Calculated properties

Cs2Ag3TeBr3 in P21 | r²SCAN+rVV10 | volume per atom: 31.6 A^3/atom
B1 indium mononitride, (2 1 0) slab | r²SCAN+rVV10 | surface energy per unit area: 1.63 J/m^2
hBN with C on B(0,1) B(1,2) N(0,1) N(1,2) and O on N(-1,1) and Be on B(-1,1) at (+1, 0)% strain | r²SCAN Berry phase and orbital centroids | Stark-effect dipole moment change: 4.77 D
Te–Ga in 2 µm of silicon, doped to 1.2e15 cm⁻³ | VASP (PBE, one k-point) | first defect level relative to the VBM: 0.836 eV | energy distance from the last level up to the conduction band: 0.318 eV | base-10 logarithm of the dark current density: -19.6 A/cm²
silver containing trace lead at 750 °C under an applied −0.8 GPa | PBEsol (remark: positive pressure is hydrostatic tension) | solute–vacancy exchange migration energy E_m: 0.334 eV | attempt frequency Γ_0: 1.63 THz
MgAuSb in P4/nmm | r²SCAN+rVV10 | magnetization M: 0.00 Bohr magnetons per atom
PrYCo2I in P-6m2 | PBEsol (remark: 4f levels left out) | calculated band gap: 0.00 eV
NaPd3H in Pm-3m | r²SCAN+rVV10 | heat of formation: -0.12 eV/atom
Yb3SiO in Pnma, (101) surface | r²SCAN+rVV10 | surface energy per unit area: 1.14 J/m^2
Ca3Be4Zn2As6 in C2/m | r²SCAN+rVV10 | heat of formation: -0.77 eV/atom
IrPtSi in Pnma | r2SCAN | volume per atom: 14.9 A^3/atom
SrRu3C in Pm-3m, (1 1 1) slab | r2SCAN | surface energy per unit area: 1.17 J/m^2
Sr2NbMo3P4 in P42/mcm, (0 0 1) slab | PBE | surface energy per unit area: 0.61 J/m^2
YTeBr in Pmmn | r²SCAN+D4 | magnetization M: 0.00 Bohr magnetons per atom
Li2RhIr in P-3m1 | r2SCAN | crystallographic density D_x: 9.73 g/cc | energy relative to competing phases: 37 meV atom⁻¹ | cohesion energy: 4.15 eV/atom | N(E_F): 0.52 per eV per atom
WS2–MoS2 mixed crystal with 20% MoS2 and Nb impurities at a density of 10^20.6 cm⁻³ (growth conditions: 1000 °C, anion share 0.8) | HSE06 defect energies with mass action (remark: an upper limit) | log₁₀ of the concentration of compensating charges in cm⁻³: 12
rock salt lanthanum monosulphide in Fm-3m | PBE | heat of formation: -2.17 eV/atom; vs observed: formation enthalpy = -464.42 kJ/mol (298 K)
Mn3TlC in Pm-3m | r2SCAN | magnetization M: 0.00 Bohr magnetons per atom
CsPO3 in Pnma | r2SCAN | self-trapped hole (STH) binding energy: 1.08 eV | position of the hole polaron level relative to the valence band edge: 2.59 eV
BaAgP7 in P21/m | HSE06 | calculated band gap: 1.78 eV
Pd2HfAl in P63/mmc, no spin | r2SCAN | volume per atom: 16.7 A^3/atom
cubic K2Sn2O3 | r2SCAN | heat of formation: -1.59 eV/atom
Mg(NH2)2 in I-42d, (1 0 0) slab | r²SCAN+rVV10 | surface energy per unit area: 0.54 J/m^2
B4AsP3 in P-43m | r2SCAN | K_0: 162 GPa